- ordered Hf0.5Zr0.5O2 [Pc, No. 7], Co atom occupying a Hf lattice site (Co_Hf), polar orthorhombic phase, Hf and Zr in alternate (001) planes, charge -2, spin 3/2, about C1 symmetry, nucleus: O with 1 Hf at 2.09 Å, 2 Zr at 2.11 to 2.19 Å and 1 Co at 2.26 Å, 2.26 Å from the atom with the most spin: PBEsol on HSE06 geometries ¹⁷O isotropic hyperfine coupling constant -10.2 MHz, anisotropic ¹⁷O hyperfine coupling constant b (A∥ = a + 2b) -3.04 MHz, net spin within the atom's Voronoi cell 0.045 electrons
- monoclinic zirconium oxide, Bi atom occupying a Zr lattice site (Bi_Zr), charge 0, spin 1/2, about C1 symmetry, nucleus: O with 2 Zr at 2.05 to 2.14 Å and 1 Bi at 2.13 Å, 2.13 Å from the atom with the most spin: DD-PBE0 on HSE06 geometries (remark: this charge is never the stable one) ¹⁷O isotropic hyperfine coupling constant -44.7 MHz, anisotropic ¹⁷O hyperfine coupling constant b (A∥ = a + 2b) -18.1 MHz, quadrupolar coupling constant χ of oxygen-17 -4.12 MHz, net spin within the atom's Voronoi cell 0.107 electrons
- monoclinic hafnium dioxide, Bi atom occupying a Hf lattice site (Bi_Hf), charge 0, spin 1/2, about C1 symmetry, nucleus: O with 2 Hf at 2.03 to 2.11 Å and 1 Bi at 2.13 Å, 2.13 Å from the atom with the most spin: DFT-HSE06 (remark: this charge is never the stable one) ¹⁷O isotropic hyperfine coupling constant -48.1 MHz, anisotropic ¹⁷O hyperfine coupling constant b (A∥ = a + 2b) -18.5 MHz, quadrupolar coupling constant χ of oxygen-17 -4.06 MHz, η_Q 0.39, net spin within the atom's Voronoi cell 0.108 electrons, N_s↑ − N_s↓ in the atom's PAW sphere 0.006 electrons
- α-aluminium oxide, Ca–N complex (Ca_Al–N_O), charge -1, spin 1/2, about C1 symmetry, nucleus: O with 3 Al at 1.81 to 1.93 Å and 1 Ca at 2.29 Å, 2.72 Å from the atom with the most spin: DD-PBE0 on HSE06 geometries ¹⁷O isotropic hyperfine coupling constant -4.12 MHz, anisotropic ¹⁷O hyperfine coupling constant b (A∥ = a + 2b) -2.02 MHz, quadrupolar coupling constant χ of oxygen-17 3.32 MHz, net spin within the atom's Voronoi cell 0.010 electrons
- α-quartz silicon dioxide, As–Ga complex (As_Si–Ga_Si), charge -1, spin 1/2, about C1 symmetry, nucleus: O with 1 As at 1.69 Å and 1 Ga at 1.82 Å, 1.69 Å from the atom with the most spin: PBEsol on HSE06 geometries (remark: this charge is never the stable one) ¹⁷O isotropic hyperfine coupling constant -43.9 MHz, anisotropic ¹⁷O hyperfine coupling constant b (A∥ = a + 2b) -6.84 MHz, quadrupolar coupling constant χ of oxygen-17 -8.03 MHz, net spin within the atom's Voronoi cell 0.039 electrons